DFT results

DFT-HSE06 gives Sn3Si6C (Imm2, no. 44) a volume of 21.6 Å^3/atom.
HSE03+SOC gives AgLaY (Cmcm, no. 63) (on the lattice of MgLaY) a calculated E_g of 0.00 eV.